Task: estimate the optB86b-vdW on r2SCAN geometries result for Bi migration by the vacancy mechanism in CoSi2 in Fm-3m (on Si's site, paired with a vacancy of Si, rich limits set by the pure elements or spontaneous vacancies, ignoring other compounds) (remark: the same calculation in r2SCAN missed its lab check; diffusion in real samples may be far faster).
Answer: Ea for diffusion, equilibrium cv, Co-rich 1.93 eV and Ea for diffusion, equilibrium cv, Si-rich 2.60 eV

Q: What does r2SCAN+rVV10 give for antipolar orthorhombic (Pbca) Hf0.5Zr0.5O2 co-doped with 12.5 cat.% Sc and 6.25 cat.% W (0 GPa, Hf13Zr13Sc4W2O64 quasirandom supercell, single configuration) (remark: not checked against measurements)?
A: The energy referenced to the polar Pca21 structure is -8.9 meV per formula unit.

Q: What does r2SCAN-D4//ωB97X-D3(BJ) give for the entrance complex for the WO2Cl + GeH3Cl abstraction channel of the gas-phase WO2Cl2 + GeH3 reaction (S = 1/2) (remark: not checked against measurements; strong spin-orbit coupling is left out)?
A: The enthalpy relative to the separated reactants at 298 K is -20.9 kJ/mol.

Q: What does RPBE//rev-vdW-DF2 give for the surface step Ir(CH2CHCH2)(CO)3* + O* → Ir(CH2CHCH2)(CO)2* + CO2* on an Ir(211) slab carrying 7.7 preadsorbed O atoms per nm² (simulation cell of 1.82 nm² in the surface plane) (remark: an adsorbed state may be short-lived; it may split as it lands; the barrier may be too high, as the path starts above the reactants' lowest state; a lower path, on which other bonds change too, may exist)?
A: The ETS − EIS, with the reactants adsorbed separately as the initial state is 1.61 eV.

Task: estimate the r2SCAN+rVV10 result for the band of the antisymmetric Si-C stretch of CH3 bonded to Si (mixed with the rock of CH3 bonded to Si; motion of the slab's own bonds; one mode per cell) at the reacting site before the step O-H* + HfCl4 → O-HfCl3* + HCl on α-cristobalite SiO2(101) with 2.4 OSiMe3 and 2.4 OH per nm² (1.6 nm² cell) (remark: such values missed their lab check in r2SCAN+rVV10; one of several forms of this termination; less sure, as it couples to atoms that were held).
Answer: harm. freq. 793 1/cm and harmonic vibrational frequency upon H-to-D isotopic substitution 712 1/cm

Q: What does PBEsol on HSE06 geometries give for a Cd substitutional on Ga next to a Ca substitutional on Ga in GaN (gallium nitride) (charge -1, spin 1/2, about Cs symmetry, nucleus: Ga with 4 N at 1.94 to 1.96 Å, 3.34 Å from the atom with the most spin) (remark: the isotropic part lacks core polarization)?
A: The isotropic hyperfine parameter a(⁶⁹Ga) is -9.24 MHz and the ⁶⁹Ga anisotropic hyperfine parameter b (A∥ = a + 2b) is 0.42 MHz.

Task: estimate the HSE06 on r2SCAN geometries result for an O atom (bonded to 2 In and 1 Ga; 2.90 Å from the defect) at interstitial H (charge +1; as a hydroxyl; nearest metals Ga at 2.3 Å, In at 2.6 Å, In at 2.7 Å, In at 2.9 Å and In at 2.9 Å) in amorphous In-Ga-Zn oxide (In:Ga:Zn = 2:3:1) (remark: such values missed their lab check; a learned potential made the glass).
Answer: ¹⁷O quadrupole coupling C_Q (eQV_zz/h) 5.32 MHz

Task: estimate the CCSD(T)//ωB97X-D3(BJ) result for the gas-phase dissociative ionization e⁻ + SiMe2Ph → SiMePh + CH3⁺ + 2 e⁻ (remark: not checked against measurements).
Answer: thermochemical onset at 0 K 12.41 eV

Task: estimate the r²SCAN result for Ag diffusion by exchange with a vacancy in TaN (tantalum nitride) in No. 189 (Ta-substitutional, in a pair with V_Ta, rich limits at Δμi = 0 or zero vacancy formation energy, whichever is reached first, without other compounds) (remark: this method missed its lab check; may not be converged with the cell's size; diffusion in real samples may be far faster).
Answer: Ea for diffusion, equilibrium cv, Ta-rich 6.88 eV and Ea for diffusion, equilibrium cv, N-rich 4.18 eV

Q: What does HSE06 give for an Y substitutional on Zr next to an Y substitutional on Zr in zircon (ZrSiO4) (minimum-energy configuration at every charge state) (remark: the pair may not be bound; not checked against measurements)?
A: The ΔE^f (q = -2, EF = Ev, hydrostatic, ΔV/V0 = -1.5%) is 377 meV, the ΔE^f (q = -2, EF = Ev, hydrostatic, ΔV/V0 = +1.5%) is -375 meV, the formation energy at -2% (001) biaxial strain relative to the unstrained crystal, charge state -2, Fermi level at the valence band maximum is 653 meV, the formation energy at +2% (001) biaxial strain relative to the unstrained crystal, charge state -2, Fermi level at the valence band maximum is -598 meV, the ΔE_form (-1% strain, uniaxial stress ∥ [100], q = -2, EF at VBM, most stable orientation) is 151 meV and the ΔE_form (+1% strain, uniaxial stress ∥ [100], q = -2, EF at VBM, most stable orientation) is -146 meV.

Q: What does one-shot HSE06 on r2SCAN+rVV10 orbitals and geometries give for a slab model of the monoclinic Hf0.5Zr0.5O2 (-111) surface (P21/c, free-standing, 6 cation layers) (Hf/Zr alternating planes, bare surfaces, 2 Sc_Hf and 1 V_O per 44 Å² cell, dopants in the central layers) (remark: not checked against measurements)?
A: The solution energy of scandium for host + bixbyite Sc2O3 → Sc-doped host + monoclinic HfO2 is 0.710 eV per Sc.

Q: What does r2SCAN+rVV10 give for a single Hf adatom at a close-packed step on vicinal Cu(100) (remark: the adatom is metastable, as it's lower once it enters or rearranges the surface)?
A: The first-neighbor distance to Cu at the foot of the step is 2.54 Å, the qB at the foot of the step is 1.25 e and the magnitude of the Hirshfeld-partitioned spin moment at the step foot is 0.00 Bohr magnetons.

Task: estimate the LDA on PBEsol geometries result for randomly placed Sn atoms on Si sites in TiSi2 in Fddd (11.9 per 100 lattice sites, or 18% of the Si sites).
Answer: Fermi-level DOS per atom 0.40 states/(eV atom)

Q: What does r²SCAN give for N-decorated O vacancy near the interface of amorphous Al2O3 on amorphous InGaZnO4 (within non-crystalline InGaZnO4, 2.5 Å from interface no. 2) (remark: one site in one model; one charge is only metastable; the glass itself may hold the carrier; the defect moves or rebonds away from this site; a nearby site is lower; a lower state of another sort isn't counted; includes a wider rearrangement of the stack; an unsure charge correction; the same calculation in HSE06 missed its lab check)?
A: The Fermi level above the amorphous InGaZnO4 VBM at which charge states +4 and +3 have equal formation energy is 1.76 eV.

Task: estimate the r2SCAN+rVV10 on r2SCAN geometries result for one impact of a neutral 25 eV Ne atom on Si(100)-(2×1), with one F on each dimer atom (incident along the normal, aimed at a point 0.1 Å from the highest Si atom, on a line that passes 0.59 Å from F 1.5 Å above the top and 0.10 Å from Si at the top, slab at 0 K) (remark: not checked against measurements; one trajectory, not a mean).
Answer: ΔE from the pre-impact slab and free projectile to the relaxed slab and everything that left it, at rest 3.23 eV

Q: What does HSE06 (relaxed in HSE06) + transition-state theory with r2SCAN prefactors give for F on O's site in amorphous In-Ga-Zn oxide (In:Ga:Zn = 1:2:1) (mean over sites) (remark: a learned potential made the glass; not checked against measurements; a lower hop is often missed; one hop doesn't show how mobile it is)?
A: The log10(rate/s⁻¹) of the lowest-barrier F hop to a new site, q = +1, T = 100 °C is -10.9, the log10(rate/s⁻¹) of the lowest-barrier F hop to a new site, q = +1, T = 250 °C is -4.0 and the log10(rate/s⁻¹) of the lowest-barrier F hop to a new site, q = +1, T = 400 °C is -0.2.

Task: estimate the r²SCAN result for an In atom (with a share of the trapped electrons; neighbours O at 2.11, 2.23, 2.24, 2.25 and 2.41 Å; nearest metal In at 2.93 Å; 1.97 Å from the defect) at an O vacancy (charge 0; the missing O was bonded to 2 In and 1 Ga; nearest metals In at 1.5 Å, In at 2.0 Å, Ga at 2.1 Å, Ga at 3.2 Å and Zn at 3.4 Å) in amorphous indium gallium zinc oxide with an atomic ratio of In:Ga:Zn = 2:1:2 (remark: a learned potential made the glass).
Answer: number of s electrons gained within the atom's sphere on introducing the defect 0.06

Task: estimate the r²SCAN result for PtAl2 in Fm-3m (fluorite-type structure, in compression along [110], other stresses relaxed).
Answer: Al–Al bond length (most elongated bond, 0% compressive strain) 2.949 Å, Al–Al bond length (most elongated bond, 0.8% compressive strain) 2.979 Å, Al–Al bond length (most elongated bond, 2% compressive strain) 3.027 Å, Al–Al bond length (most elongated bond, 4% compressive strain) 3.121 Å and Al–Al bond length (most elongated bond, 5% compressive strain) 3.172 Å

Q: What does PBEsol ΔSCF on r2SCAN+rVV10 geometries give for an N atom (bonded to C and N, and to 2 W of the surface) of intact adsorbed benzotriazole on adsorbate-free W(110) (adsorbed at an areal density of 0.88/nm²) (remark: not checked against measurements)?
A: The core-level N 1s binding-energy shift (relative to N bonded to N and C in gaseous benzotriazole, after adding the adsorbate-free surface's work function) is -0.55 eV.

Q: What does HSE06 give for a vacancy of Zn in zinc-blende ZnSe in F-43m (in its lowest form at each charge) (remark: a charge isn't stable at this strain; not checked against measurements)?
A: The (0/-1) charge transition level above the VBM at +1.5% hydrostatic volume change is 0.757 eV, the (0/-1) transition level above the valence band maximum under +2% biaxial (001) in-plane strain, for the lowest-energy orientation is 0.725 eV, the CTL (0/-1) from the valence band edge at -1% strain, [110] uniaxial loading, most favourable orientation is 0.673 eV and the CTL (0/-1) from the valence band edge at +1% strain, [110] uniaxial loading, most favourable orientation is 0.692 eV.

Task: estimate the r2SCAN molecular dynamics result for the recoil ejection of MoCl from the surface of clean Mo(110) + 3.6 Cl/nm² (whole MoCl group kicked away from the surface along its normal, ligands shared with neighbours included, 10 Mo-Mo and 2 Cl-Mo surface bonds, Mo 1.92 Å below the topmost atom, 0.84 nm² slab cell at 0 K, single trajectory, 9.604 eV recoil).
Answer: magnetic moment summed over the atomic spheres of the MoCl at 15.01 fs 0.00 Bohr magnetons, magnetic moment summed over the atomic spheres of the MoCl at 30.72 fs 0.00 Bohr magnetons, magnetic moment summed over the atomic spheres of the MoCl at 48.08 fs 2.76 Bohr magnetons, magnetic moment summed over the atomic spheres of the MoCl at 64.49 fs 3.18 Bohr magnetons, magnetic moment summed over the atomic spheres of the MoCl at 86.3 fs 3.55 Bohr magnetons and magnetic moment summed over the atomic spheres of the MoCl at 113.36 fs 3.84 Bohr magnetons

Q: What does PBEsol on HSE06 geometries give for antisite In on the P sublattice in InP (indium phosphide) (charge +3, spin 1/2, about Cs symmetry, nucleus: In with 3 In at 2.87 to 3.06 Å and 2 P at 3.00 to 3.30 Å, part of the defect and with the most spin) (remark: this charge is never the stable one; the isotropic part lacks core polarization)?
A: The ¹¹⁵In isotropic hyperfine constant is -212 MHz and the b(¹¹⁵In) (A∥ = a + 2b) is 123 MHz.

Task: estimate the ωB97M-V//ωB97X-D3(BJ) result for an intermediate of the gas-phase ligand exchange Ti(N(CH3)2)3Cp + AlH3 → TiH(N(CH3)2)3 + AlH2Cp (S = 0, new bonds formed and old bonds not yet broken) (remark: not checked against measurements).
Answer: enthalpy relative to the separated reactants at 298 K -15.6 kJ/mol

Q: What does HSE06 give for Ni on B's site in cubic BAs in F-43m (in its lowest form at each charge) (remark: not checked against measurements)?
A: The (-1/-2) charge transition level above the VBM at -1.5% hydrostatic volume change is 1.626 eV, the (-1/-2) charge transition level above the VBM at +1.5% hydrostatic volume change is 1.638 eV, the CTL (-1/-2) from the valence band edge at -1% strain, [110] uniaxial loading, most favourable orientation is 1.562 eV and the CTL (-1/-2) from the valence band edge at +1% strain, [110] uniaxial loading, most favourable orientation is 1.630 eV.